DFT results

InGa2P2As [I-4m2] by PET-OMat-S (machine-learned potential) → C44 46.92 GPa, ν_VRH 0.261, Vickers hardness (empirical model) 5.524 GPa, polycrystalline longitudinal elastic wave velocity v_l 4.972 km/s, transverse acoustic velocity v_T in polycrystalline form 2.827 km/s, Debye temperature derived from elastic moduli 326.0 K
HfNi4Al3 [P4/mmm] by DFT-LDA → formation energy -0.63 eV/atom
ordered MgS0.5Te0.5 [R3m], +3% (0001) biaxial strain by DFT (PBEsol) → min. optical phonon freq. at Γ (imag. as negative) 62.33 cm⁻¹, lattice thermal conductivity (κ_xx + κ_yy + κ_zz)/3 at 300 K 8.165 W m⁻¹ K⁻¹, 300 K lattice thermal conductivity (LTC) transverse to the c axis 8.952 W m⁻¹ K⁻¹, lattice contribution to the c-axis thermal conductivity at 300 K 6.590 W m⁻¹ K⁻¹, directionally averaged lattice thermal conductivity at 300 K without isotope scattering 8.520 W m⁻¹ K⁻¹
SrZnW2O8 [I-4] by DFT (PBEsol) → conduction-band effective mass 0.82 m_e
PtAu2Zn [P4mm] by DFT (PBEsol) → C13 167.1 GPa, C33 197.1 GPa, C44 51.91 GPa, unscreened plasma energy averaged over polarisation directions 7.192 eV, intraband plasma energy for polarisation parallel to the basal plane 6.939 eV, intraband plasma energy for polarisation parallel to the c axis 7.672 eV
Hf3SnO8 [I-42m], +2.4% (001) biaxial strain by mBEEF → E_strained − E_unstrained 20.09 meV/atom, average in-plane normal stress (+ tensile, − compressive) 12.32 GPa
Ba3GeS3O2 [Cmm2] by WC (remark: doubtful: it includes the strain energy of another functional's geometry) → mixing enthalpy with respect to P-43m Ba3GeO5 and P-43m Ba3GeS5 8.214 meV/atom
SiO2 [I4/m] by SevenNet-0+D3(BJ) (machine-learned potential) → min. optical phonon freq. at Γ (imag. as negative) 220.0 cm⁻¹
Ti4ZnInC2 [P-6m2] by DFT (PBEsol) → min. optical phonon freq. at Γ (imag. as negative) 71.78 cm⁻¹
HfTiSe2Te2 [P2/m], -1% uniaxial strain along [010] by DFT-LDA → electronic DOS in a window of about ±0.2 eV centered on the Fermi energy 0.313 states/eV per atom, E_strained − E_unstrained 0.716 meV/atom, σ_uniaxial (tensile > 0) -0.718 GPa
Zr4S5Se3 [Pm] by r2SCAN+rVV10 → calculated energy gap 0.90 eV
Mg2SiGeP3Bi [P1] by DFT (PBEsol) → bulk modulus B_0 57 GPa